Calculated properties

InMo3N5 in P-1 by DFT (r2SCAN) -> heat of formation -0.40 eV atom⁻¹
SiAs2Se5 in P-1 by DFT (r2SCAN) -> heat of formation -0.28 eV atom⁻¹
triclinic Hg₂OS in P1 by r2SCAN+rVV10 -> V/N 20.8 Å³/atom
ZnCo2HfO6 in Pna21, no spin by r2SCAN+U -> V/N 10.2 Å³/atom
tetragonal Be₈SiC₅ in P4̄m2 by hybrid DFT (HSE06) -> calculated band gap 1.44 eV
orthorhombic HfScC₂N₅ in Cmcm by r2SCAN+rVV10 -> crystal density 5.52 g/cm³, E_hull (compound itself excluded from the hull) 114 meV atom⁻¹, cohesive energy (E_coh) 6.54 eV atom⁻¹
monoclinic B₃P₃N₈ in Cc, NM calculation by hybrid DFT (HSE06) -> heat of formation -0.72 eV atom⁻¹
Cu2PdGeO5 in P2/m by DFT (r2SCAN) -> crystal density 6.01 g/cm³, E_hull (compound itself excluded from the hull) 110 meV atom⁻¹, cohesive energy (E_coh) 4.31 eV atom⁻¹, DOS at EF 0.14 per eV per atom
rhombohedral Th₂ScN₃Se in R3m by hybrid DFT (HSE06) -> calculated band gap 2.15 eV
olivine magnesium manganese orthosilicate by r2SCAN+U+rVV10 -> modulus of elasticity in shear 64 GPa, elastic modulus 165 GPa
orthorhombic PNSe in Pca2₁, NM calculation by r2SCAN+rVV10 -> heat of formation -0.07 eV atom⁻¹
monoclinic GaSiBO₅ in P2₁/c by DFT (r2SCAN) -> crystal density 3.36 g/cm³, E_hull (compound itself excluded from the hull) 49 meV atom⁻¹, cohesive energy (E_coh) 6.04 eV atom⁻¹
orthorhombic Al₂GaMnTi₄ in Pmmm by DFT (r2SCAN) -> V/N 16.0 Å³/atom
rhombohedral GaFe₄ZnO₈ in R3m by r2SCAN+U -> net magnetic moment μ 0.00 Bohr magnetons per atom
cubic GaCoFeNb in F4̄3m by DFT (r2SCAN) -> heat of formation -0.23 eV atom⁻¹
trigonal Zr₉C in P3̄m1 by DFT (r2SCAN) -> calculated band gap 0.00 eV